First-principles data

1. amorphous HfO2 with 6.7 OH per 100 Å² of surface, Hf(NO3)4 adsorbed on a full inhibitor layer of acetic acid (bound by AcOH + OH* → C2H3O2* + H2O; 6.7 per nm²), less one molecule per cell,, simulation cell cross-section 1.19 nm²: transition-state theory on ωB97M-V//r2SCAN+rVV10 (remark: not checked against measurements; one patch of a glass that a learned potential made; with estimated vibrations) Arrhenius activation energy of molecular desorption (250 °C) 1.62 eV, log10 of the rate constant of molecular desorption in s⁻¹ (150 °C) 1.4, log10 of the rate constant of molecular desorption in s⁻¹ (250 °C) 5.1, log10 of the rate constant of molecular desorption in s⁻¹ (350 °C) 7.6